With PBE+U, we obtain for CoRu2Ba6O12 (Cm, monoclinic) a formation energy from the elements of -2.49 eV/atom.
Calculations on Pb2BiLiO6 (P4/mmm, tetragonal) with DFT (r2SCAN) yield a formation energy from the elements of -0.90 eV/atom.
With AM05, we obtain for V3O4 (Fd-3m, cubic) (remark: doubtful: it includes the strain energy of another functional's geometry) a formation energy from the elements of -2.09 eV/atom.
With DFT (LDA), we obtain for rhombohedral perovskite AlBiO3 a formation energy from the elements of -2.29 eV/atom.